Calculated properties

Task: estimate the mBEEF result for Sc4Hf3Zr3Co4 [P-1, No. 2] (remark: doubtful: it includes the strain energy of another functional's geometry).
Answer: formation energy -0.22 eV/atom

Task: estimate the SevenNet-0 (machine-learned potential) result for Fe6SiGe2 [P-62m, No. 189].
Answer: formation energy -0.25 eV/atom

Q: What does r2SCAN+D4 give for Bi4SeS3Cl4 [Pm, No. 6]?
A: The formation energy is -0.83 eV/atom.

Task: estimate the GGA-PBEsol result for Cd5HgS3Se3 [Cm].
Answer: formation energy -0.51 eV/atom

Task: estimate the r2SCAN+SOC result for CaPd2Au4 [I4/mmm, No. 139] (remark: doubtful: it includes the strain energy of another functional's geometry).
Answer: formation energy -0.46 eV/atom

Task: estimate the r²SCAN result for BaRhZn2 [R3m, No. 160].
Answer: formation energy -0.38 eV/atom

Q: What does BLYP give for SrLa5In6 [Immm, No. 71] (remark: doubtful: it includes the strain energy of another functional's geometry)?
A: The formation energy is -0.46 eV/atom.

Task: estimate the HSE result for Hf2ZrW3N6 [P3] (remark: doubtful: it includes the strain energy of another functional's geometry).
Answer: formation energy -1.09 eV/atom

Task: estimate the MACE-MPA-0 (machine-learned potential) result for V2Co2Au [P4/mbm, No. 127].
Answer: formation energy -0.08 eV/atom

Q: What does HSE give for MgZr2N [R3m, No. 160] (remark: doubtful: it includes the strain energy of another functional's geometry)?
A: The formation energy is -0.94 eV/atom.

Task: estimate the GGA-PBEsol result for InGaWO6 [P-421m, No. 113].
Answer: formation energy -1.92 eV/atom

Task: estimate the r2SCAN+D3(BJ) result for Ti6ZnAs2 [P-62m].
Answer: formation energy -0.70 eV/atom

Q: What does PET-MAD-S 1.6 (machine-learned potential) give for VTa2NbC4 [R-3m, No. 166]?
A: The formation energy is -0.69 eV/atom.

Task: estimate the TM result for Fe2Rh4Pt3 [C2/m, No. 12] (remark: not the ground state; doubtful: it includes the strain energy of another functional's geometry).
Answer: formation energy -0.08 eV/atom

Task: estimate the r²SCAN result for PtTe [P42/mmc, No. 131].
Answer: formation energy -0.31 eV/atom

Q: What does vdW-DF2 give for Ti2MoCu [P4/mmm, No. 123] (remark: doubtful: it includes the strain energy of another functional's geometry)?
A: The formation energy is -0.11 eV/atom.